Computed values

Within PW6B95-D3(BJ)//ωB97X-D3(BJ), the gas-phase protolysis Pt(MeCp)(CH3)3 + HCl → Pt(MeCp)(CH3)2Cl + CH4 (remark: the same calculation in ωB97M-V missed its lab check on activation energies; a run didn't converge) is found to have a transition-state enthalpy at 298 K (relative to the separated reactants, singlet path, step 1 of 2) of 101.3 kJ/mol.

Within r²SCAN-D4//ωB97X-D3(BJ), the formation of CoO(CO)3 and N2 from Co(CO)3 and N2O by gas-phase O-atom transfer (remark: the same calculation in ωB97M-V missed its lab check on activation energies; spin-contaminated) is found to have a transition-state enthalpy at 298 K (relative to the separated reactants, doublet path, step 1 of 2) of 96.9 kJ/mol.

Within r²SCAN-D4//ωB97X-D3(BJ), the gas-phase ligand exchange Ru(Me-amd)2(CO)2 + Si2H6 → RuH(Me-amd)(CO)2 + CH3NC(CH3)N(CH3)SiH2SiH3 (Me-amd: N,N'-dimethylacetamidinate) (remark: not checked against measurements) is found to have a transition-state enthalpy at 298 K (relative to the separated reactants, singlet path, step 1 of 2) of 56.3 kJ/mol.

the gas-phase oxidative addition Ru(CO)3 + CH3CH2I → Ru(C2H5)I(CO)3 was studied in ωB97M-V//ωB97X-D3(BJ) (remark: this method missed its lab check on activation energies; a lower saddle may exist; part of the path wasn't followed, so the barrier may be higher; backside and radical paths weren't searched), where its transition-state enthalpy at 298 K (relative to the separated reactants, singlet path) equals -69.7 kJ/mol.

Within PBE0-D3(BJ)//ωB97X-D3(BJ), the gas-phase ligand exchange BF3 + BCl3 → BClF2 + BCl2F (remark: not checked against measurements) is found to have a transition-state enthalpy at 298 K (relative to the separated reactants, singlet path, step 2 of 2) of 57.7 kJ/mol.

Within ωB97M-V//ωB97X-D3(BJ), the gas-phase addition MoOF4 + BCl3 → Mo(BCl2O)ClF4 (remark: not checked against measurements) is found to have a transition-state enthalpy at 298 K (relative to the separated reactants, singlet path, step 1 of 2) of 65.3 kJ/mol.

the gas-phase ligand exchange Ir(EtCp)(chd) + Al(CH3)3 → Ir(CH3)(chd) + Al(EtCp)(CH3)2 (chd: 1,3-cyclohexadiene) was studied in r²SCAN-D4//ωB97X-D3(BJ) (remark: not checked against measurements), where its transition-state enthalpy at 298 K (relative to the separated reactants, singlet path, step 2 of 2) equals 69.2 kJ/mol.

the gas-phase silylation Rh(C2H4)2(acac) + Si2H6 → Rh(C2H4)2(SiH3) + SiH3OC(CH3)(CHC(CH3)(O)) (acac: acetylacetonate) was studied in PW6B95-D3(BJ)//ωB97X-D3(BJ) (remark: not checked against measurements; a far lower saddle may exist), where its transition-state enthalpy at 298 K (relative to the separated reactants, singlet path, step 1 of 2) equals 43.0 kJ/mol.